DFT results

With r2SCAN+rVV10, we obtain for HfOS [#198] a shear modulus G of 66 GPa and an elastic modulus of 173 GPa.